Formula  Case  Theory  Remark  Result
Sn(tBu)(NMe2)3 adsorbed on α-cristobalite SiO2(101) with 4.9 single silanols per nm²  coverage 0.61 per nm², intact  r2SCAN+rVV10  -  surface deformation energy 0.53 eV; deformation energy of the adsorbate 0.20 eV; interaction energy of adsorbate and substrate frozen in their adsorbed geometries -2.07 eV; dispersion component of the adsorption energy from the nonlocal correlation functional -0.57 eV
Mo(CO)6 adsorbed on the clean Pt(111) surface  coverage 0.94 per nm², intact  r2SCAN+rVV10  the program warned about an electronic state; at best metastable, as a reacted form is lower in r2SCAN+rVV10  surface deformation energy 0.60 eV; deformation energy of the adsorbate 2.56 eV; interaction energy of adsorbate and substrate frozen in their adsorbed geometries -6.11 eV; dispersion component of the adsorption energy from the nonlocal correlation functional -0.96 eV
SiMe3Cl adsorbed on bare bixbyite In2O3(111)  coverage 0.56 per nm², intact  r2SCAN+rVV10  at best metastable, as a reacted form is lower in r2SCAN+rVV10  surface deformation energy 0.05 eV; deformation energy of the adsorbate 0.09 eV; interaction energy of adsorbate and substrate frozen in their adsorbed geometries -1.14 eV; dispersion component of the adsorption energy from the nonlocal correlation functional -0.37 eV
SnBr4 adsorbed on the hydroxylated α-Al2O3 (0001) surface (15.3 bridging OH nm⁻²)  coverage 0.73 per nm², intact  r2SCAN+rVV10  a bond of the surface opens  surface deformation energy 1.24 eV; deformation energy of the adsorbate 2.14 eV; interaction energy of adsorbate and substrate frozen in their adsorbed geometries -4.26 eV; dispersion component of the adsorption energy from the nonlocal correlation functional -0.56 eV; adsorption-induced change in zero-point energy 0.02 eV; maximum harmonic frequency of the adsorbate 246 cm⁻¹
HF on the chlorinated (-111) surface of monoclinic HfO2, carrying 2.3 terminal and 6.9 bridging Cl per nm²  coverage 0.76 per nm², intact  r2SCAN+rVV10  at best metastable, as a reacted form is lower in r2SCAN+rVV10  surface deformation energy 0.05 eV; deformation energy of the adsorbate 0.01 eV; interaction energy of adsorbate and substrate frozen in their adsorbed geometries -0.44 eV; dispersion component of the adsorption energy from the nonlocal correlation functional -0.09 eV; adsorption-induced change in zero-point energy 0.06 eV; maximum harmonic frequency of the adsorbate 3601 cm⁻¹
SiH2(NHtBu)2 adsorbed on bare CoSi2(111), ending in a Si-Co-Si trilayer  coverage 0.91 per nm², intact  r2SCAN+rVV10  at best metastable, as a reacted form is lower in r2SCAN+rVV10  surface deformation energy 0.14 eV; deformation energy of the adsorbate 0.51 eV; interaction energy of adsorbate and substrate frozen in their adsorbed geometries -1.65 eV; dispersion component of the adsorption energy from the nonlocal correlation functional -0.76 eV
Ta(NMe2)5 adsorbed on bare Rh(111)  coverage 1.01 per nm², intact  r2SCAN+rVV10  at best metastable, as a reacted form is lower in r2SCAN+rVV10  surface deformation energy 0.72 eV; deformation energy of the adsorbate 4.31 eV; interaction energy of adsorbate and substrate frozen in their adsorbed geometries -7.40 eV; dispersion component of the adsorption energy from the nonlocal correlation functional -1.77 eV
PH3 adsorbed on β-Si3N4(0001) with 6.0 OH and 6.0 NH per nm²  coverage 0.67 per nm², intact  r2SCAN+rVV10  the surface is metastable, as it has a lower form  surface deformation energy 0.02 eV; deformation energy of the adsorbate 0.01 eV; interaction energy of adsorbate and substrate frozen in their adsorbed geometries -0.36 eV; dispersion component of the adsorption energy from the nonlocal correlation functional -0.16 eV; adsorption-induced change in zero-point energy 0.05 eV; maximum harmonic frequency of the adsorbate 2418 cm⁻¹
ZnMe2 adsorbed on Si(100)-(2×1), with one Cl on each dimer atom  coverage 0.85 per nm², intact  r2SCAN+rVV10  at best metastable, as a reacted form is lower in r2SCAN+rVV10  surface deformation energy 0.00 eV; deformation energy of the adsorbate 0.00 eV; interaction energy of adsorbate and substrate frozen in their adsorbed geometries -0.30 eV; dispersion component of the adsorption energy from the nonlocal correlation functional -0.19 eV
SiH2Cl2 adsorbed on a bare GaN(10-10) slab  coverage 1.01 per nm², intact  r2SCAN+rVV10  at best metastable, as a reacted form is lower in r2SCAN+rVV10  surface deformation energy 0.02 eV; deformation energy of the adsorbate 0.03 eV; interaction energy of adsorbate and substrate frozen in their adsorbed geometries -0.80 eV; dispersion component of the adsorption energy from the nonlocal correlation functional -0.33 eV; adsorption-induced change in zero-point energy 0.02 eV; maximum harmonic frequency of the adsorbate 2320 cm⁻¹
N2O on hydroxylated hexagonal La2O3(0001) at 10.0 OH nm⁻²  coverage 0.83 per nm², intact  r2SCAN+rVV10  one of several forms of this termination; the surface is metastable, as it has a lower form  surface deformation energy 0.03 eV; deformation energy of the adsorbate 0.00 eV; interaction energy of adsorbate and substrate frozen in their adsorbed geometries -0.37 eV; dispersion component of the adsorption energy from the nonlocal correlation functional -0.18 eV; adsorption-induced change in zero-point energy 0.02 eV; maximum harmonic frequency of the adsorbate 2349 cm⁻¹
TaCl5 adsorbate on a bare m-ZrO2(-111) slab  coverage 0.75 per nm², intact  r2SCAN+rVV10  -  surface deformation energy 1.56 eV; deformation energy of the adsorbate 1.61 eV; interaction energy of adsorbate and substrate frozen in their adsorbed geometries -6.60 eV; dispersion component of the adsorption energy from the nonlocal correlation functional -0.66 eV; adsorption-induced change in zero-point energy 0.02 eV; maximum harmonic frequency of the adsorbate 376 cm⁻¹
NH3 on Ru(0001) with one hcp-hollow O per four surface Ru atoms in a (2×2) arrangement  coverage 0.99 per nm², intact  r2SCAN+rVV10  -  surface deformation energy 0.04 eV; deformation energy of the adsorbate 0.01 eV; interaction energy of adsorbate and substrate frozen in their adsorbed geometries -1.70 eV; dispersion component of the adsorption energy from the nonlocal correlation functional -0.21 eV; adsorption-induced change in zero-point energy 0.13 eV; maximum harmonic frequency of the adsorbate 3522 cm⁻¹
In(acac)3 adsorbed on bare Cu(111)  coverage 0.67 per nm², intact  r2SCAN+rVV10  partly dissociated, with a bond stretched by over 18%; at best metastable, as a reacted form is lower in r2SCAN+rVV10  surface deformation energy 0.30 eV; deformation energy of the adsorbate 3.89 eV; interaction energy of adsorbate and substrate frozen in their adsorbed geometries -6.51 eV; dispersion component of the adsorption energy from the nonlocal correlation functional -1.54 eV
SiH4 on TiN(111) capped by 1 ML F in the N lattice sites of the next layer  coverage 1.08 per nm², intact  r2SCAN+rVV10  an idealized termination  surface deformation energy 0.00 eV; deformation energy of the adsorbate 0.00 eV; interaction energy of adsorbate and substrate frozen in their adsorbed geometries -0.19 eV; dispersion component of the adsorption energy from the nonlocal correlation functional -0.14 eV; adsorption-induced change in zero-point energy 0.03 eV; maximum harmonic frequency of the adsorbate 2237 cm⁻¹
CO on clean Si0.5Ge0.5(100)-p(2×2) with buckled dimers  coverage 0.82 per nm², intact  r2SCAN+rVV10  one random arrangement of the alloy  surface deformation energy 0.15 eV; deformation energy of the adsorbate 0.01 eV; interaction energy of adsorbate and substrate frozen in their adsorbed geometries -1.29 eV; dispersion component of the adsorption energy from the nonlocal correlation functional -0.11 eV; adsorption-induced change in zero-point energy 0.07 eV; maximum harmonic frequency of the adsorbate 2070 cm⁻¹
HfCl4 adsorbed on bare 4H-SiC(11-20)  coverage 0.93 per nm², intact  r2SCAN+rVV10  -  surface deformation energy 0.61 eV; deformation energy of the adsorbate 1.85 eV; interaction energy of adsorbate and substrate frozen in their adsorbed geometries -5.50 eV; dispersion component of the adsorption energy from the nonlocal correlation functional -0.57 eV; adsorption-induced change in zero-point energy 0.03 eV; maximum harmonic frequency of the adsorbate 397 cm⁻¹
adsorbed ZrCl4 on clean Pnma NiSi(010), with b the shortest cell edge  coverage 0.89 per nm², intact  r2SCAN+rVV10  the thin slab distorts; the surface is metastable, as it has a lower form; a bond of the surface opens  surface deformation energy 0.74 eV; deformation energy of the adsorbate 3.41 eV; interaction energy of adsorbate and substrate frozen in their adsorbed geometries -6.63 eV; dispersion component of the adsorption energy from the nonlocal correlation functional -0.73 eV; adsorption-induced change in zero-point energy 0.03 eV; maximum harmonic frequency of the adsorbate 417 cm⁻¹
trisilylamine adsorbed on bare cubic TaN(100), distorted  coverage 0.65 per nm², intact  r2SCAN+rVV10  the thin slab distorts; the surface is metastable, as it has a lower form; at best metastable, as a reacted form is lower in r2SCAN+rVV10; a bond of the surface opens  surface deformation energy 0.62 eV; deformation energy of the adsorbate 4.60 eV; interaction energy of adsorbate and substrate frozen in their adsorbed geometries -8.01 eV; dispersion component of the adsorption energy from the nonlocal correlation functional -0.72 eV
H2O on the AlN(0001) surface with 3/4 ML NH2 and 1/4 ML NH3 on the top Al atoms  coverage 1.00 per nm², intact  r2SCAN+rVV10  the slab has an unscreened polarization field  surface deformation energy 0.06 eV; deformation energy of the adsorbate 0.01 eV; interaction energy of adsorbate and substrate frozen in their adsorbed geometries -0.43 eV; dispersion component of the adsorption energy from the nonlocal correlation functional -0.08 eV; adsorption-induced change in zero-point energy 0.07 eV; maximum harmonic frequency of the adsorbate 3861 cm⁻¹
hexafluoroacetylacetone (enol) adsorbed on fluorinated β-Ga2O3(010), with 2.9 terminal F and 8.7 bridging F per nm²  coverage 0.73 per nm², intact  r2SCAN+rVV10  the surface is metastable, as it has a lower form  surface deformation energy 0.40 eV; deformation energy of the adsorbate 0.15 eV; interaction energy of adsorbate and substrate frozen in their adsorbed geometries -2.09 eV; dispersion component of the adsorption energy from the nonlocal correlation functional -0.52 eV
HF adsorbed on Ge(100)-(2×1) with one SH and one H per dimer, all SH on the same side of the row  coverage 0.78 per nm², intact  r2SCAN+rVV10  -  surface deformation energy 0.05 eV; deformation energy of the adsorbate 0.05 eV; interaction energy of adsorbate and substrate frozen in their adsorbed geometries -0.65 eV; dispersion component of the adsorption energy from the nonlocal correlation functional -0.10 eV; adsorption-induced change in zero-point energy 0.06 eV; maximum harmonic frequency of the adsorbate 3172 cm⁻¹
MoO2Cl2/(2×1)-O/W(110) with half a monolayer of threefold-site O  coverage 0.88 per nm², intact  r2SCAN+rVV10  partly dissociated, with a bond stretched by over 18%; at best metastable, as a reacted form is lower in r2SCAN+rVV10  surface deformation energy 0.48 eV; deformation energy of the adsorbate 4.05 eV; interaction energy of adsorbate and substrate frozen in their adsorbed geometries -6.94 eV; dispersion component of the adsorption energy from the nonlocal correlation functional -0.66 eV; adsorption-induced change in zero-point energy 0.01 eV; maximum harmonic frequency of the adsorbate 702 cm⁻¹
SiMe3Cl adsorbed on fluorinated wurtzite ZnO(10-10), with 11.9 F per nm²  coverage 0.75 per nm², intact  r2SCAN+rVV10  the surface is metastable, as it has a lower form; at best metastable, as a reacted form is lower in r2SCAN+rVV10; a bond of the surface opens  surface deformation energy 0.60 eV; deformation energy of the adsorbate 0.09 eV; interaction energy of adsorbate and substrate frozen in their adsorbed geometries -1.44 eV; dispersion component of the adsorption energy from the nonlocal correlation functional -0.28 eV
AlMe2Cl adsorbed on a free monolayer of MoS2, with one top S in 16 missing  coverage 0.72 per nm², intact  r2SCAN+rVV10  -  surface deformation energy 0.01 eV; deformation energy of the adsorbate 0.14 eV; interaction energy of adsorbate and substrate frozen in their adsorbed geometries -0.86 eV; dispersion component of the adsorption energy from the nonlocal correlation functional -0.37 eV
SiH2Cl2 adsorption on clean P4_2/mnm SnO2(110)  coverage 0.78 per nm², intact  r2SCAN+rVV10  at best metastable, as a reacted form is lower in r2SCAN+rVV10  surface deformation energy 0.08 eV; deformation energy of the adsorbate 0.06 eV; interaction energy of adsorbate and substrate frozen in their adsorbed geometries -1.29 eV; dispersion component of the adsorption energy from the nonlocal correlation functional -0.40 eV; adsorption-induced change in zero-point energy 0.02 eV; maximum harmonic frequency of the adsorbate 2356 cm⁻¹
benzene adsorbed on Co(0001), with a full layer of H in fcc hollows  coverage 1.19 per nm², intact  r2SCAN+rVV10  -  surface deformation energy 0.00 eV; deformation energy of the adsorbate 0.00 eV; interaction energy of adsorbate and substrate frozen in their adsorbed geometries -0.52 eV; dispersion component of the adsorption energy from the nonlocal correlation functional -0.39 eV